DFT results

BaSrSi4 (C2221) / r2SCAN+rVV10 / formation enthalpy -0.46 eV/atom
bcc indium, (001) face, film 11.2 angstroms in thickness / r2SCAN+rVV10 (remark: doubtful) / density of states within about 0.2 eV of the Fermi energy 0.473 states/eV per atom
C11b niobium disilicide (I4/mmm) / PBE (remark: doubtful: it includes the strain energy of another functional's geometry) / formation enthalpy -0.45 eV/atom [measured: NbSi2 (P6222): formation enthalpy -32.1 kcal/mol (298 K)]
rhombohedral TaTiC2 (R-3m), neutral vacant C site (VC) (next to 6 Ta), 32-atom simulation cell, with respect to the elemental phases / PBEsol / ΔEf 0.62 eV
CuAlTe2 (P3m1) / SevenNet-0 (machine-learned potential) / Hill shear modulus 15.63 GPa / E_VRH 42.34 GPa / C11 71.58 GPa / C12 42.74 GPa / C13 32.09 GPa / C33 79.26 GPa
trigonal ordered WS1.25Se0.75 (P3m1) / PBE+D3(BJ) / a 3.198 angstrom / length of lattice vector c 24.75 angstrom
trigonal Al6N5P (P3m1) / r2SCAN+rVV10 / density of states within about 0.4 eV of the Fermi energy 0.065 states/eV per atom
Ti3Ta3Al2C4 (P-3m1), Ga substituting for Al, 16.7% Ga / PBEsol / density of states within about 0.4 eV of the Fermi energy 0.296 states/eV per atom
tetragonal TaFeLaKO6 (P4mm) / PBEsol (remark: not the ground state) / density of states within about 0.4 eV of the Fermi energy 0.301 states/eV per atom / spin polarization ratio near the Fermi energy -46.21 % / highest spin moment of any atom 2.680 μ_B
trigonal ordered Sn0.25Ge0.75 (P3m1), Bi dopant on a Ge site (BiGe) (next to 1 Ge and 3 Sn), sublattice concentration 1/27 / PBEsol / a 4.190 angstrom / length of lattice vector c 6.903 angstrom / average nearest-neighbor distance at the 4-coordinate dopant site 2.816 angstrom / relative change in volume per atom 2.217 %
trigonal Cd3S2Se (P3m1), (11-20) face, film 4.3 angstroms in thickness / revPBE / electron affinity χ 3.59 eV
SrMg2CO, (11-20) film, about 8 Å thick (on the ordered crystal's own axes), with Pb for the outermost Sr / PBEsol / electron affinity χ 3.40 eV
cubic diamond (carbon), (111) face, slab thickness 4.1 Å, H-passivated / r2SCAN / ionisation energy 4.14 eV
1T-germanium diiodide, freestanding sheet, layer count 1 / PBE / ionisation energy 5.86 eV
tetragonal Al2RhIr (P4/mmm), neutral Al-on-Rh antisite defect (AlRh), 32 atoms per supercell / r2SCAN / density of states within about 0.4 eV of the Fermi energy 0.298 states/eV per atom
tetragonal ordered Zr0.5Hf0.5N (P4/mmm), (110) face, film 9.0 angstroms in thickness / PBEsol / E_surf 1.70 J/m²
LiMoC2 (R-3m), (11-20) surface, 7.7 Å film / LDA / WF 5.05 eV
rutile TiO2 (P42/mnm), neutral Ti vacancy, under -1% of biaxial strain in the (001) plane, 48-atom cell, O-rich / MACE-MPA-0 (machine-learned potential) / ΔEf 3.65 eV
rhombohedral Cd2SnPb2S5 (R3m) / PBEsol / mean atomic volume 22.8 Å3/atom
Al3PAsSb (Cm), neutral Sb vacancy, 36-atom cell, from the pure elements / SevenNet-l3i5+D3(BJ) (machine-learned potential) / ΔEf 2.73 eV
tetragonal YOI (yttrium oxyiodide) (P4/nmm), freestanding sheet, 2-layer / PBE0@PBE / electron affinity χ 2.00 eV
MnPS3 (manganese phosphorus trisulfide), neutral P-on-Mn antisite defect (PMn) in a sheet, 30 atoms per supercell / PBEsol (remark: not the ground state) / cell spin magnetic moment 24 μ_B / highest spin moment of any atom 4.148 μ_B
trigonal ZnCdSrAs2 (P3m1), (11-20) face, film 8.6 angstroms in thickness / PBE / electron affinity χ 3.31 eV
YScAlN3 (P3m1), (11-20) surface, 6.4 Å film / r2SCAN / ionisation energy 3.45 eV
trigonal MoWSeTe3 (P3m1), I dopant on a Te site (ITe) (site 1 of 3), sublattice concentration 1/12 / rev-vdW-DF2 / a 3.469 angstrom / length of lattice vector c 13.85 angstrom / average nearest-neighbor distance at the 3-coordinate dopant site 2.765 angstrom / relative change in volume per atom -0.200 %
Al2Ga2P3Cl3, slab model of the (100) surface, ~10 Å thick, indexed on the ordered crystal's axes, outermost P replaced by As / PBE / electron affinity χ 3.99 eV
In2Al5 (C2/m), (100) surface, 8.9 Å film / LDA (remark: doubtful) / density of states within about 0.2 eV of the Fermi energy 0.424 states/eV per atom
tetragonal NiCuSrAs2 (I-4m2), (100) face, film 8.3 angstroms in thickness / PBEsol / density of states within about 0.2 eV of the Fermi energy 0.444 states/eV per atom
tetragonal AIS, neutral vacant In site (VIn), 32 atoms per supercell / WC / calculated widest DOS gap near the Fermi level EF 0.453 eV / calculated electronic gap between occupied and empty levels 0.000 eV [measured: undoped AgInS2 (chalcopyrite, I-42d): band gap 1.87 eV (direct)]
rhombohedral ordered AlP0.4As0.6 (R3m), neutral O in an interstitial position (O_i), 40-atom simulation cell, with respect to the elemental phases / SevenNet-0+D3(BJ) (machine-learned potential) / ΔEf -1.27 eV
orthorhombic MoVTi2N2 (Imm2) / LDA / density of states within about 0.2 eV of the Fermi energy 0.730 states/eV per atom
monoclinic Ag2Pd (C2/m), (100) face, film 6.9 angstroms in thickness / PBE / density of states within about 0.2 eV of the Fermi energy 0.373 states/eV per atom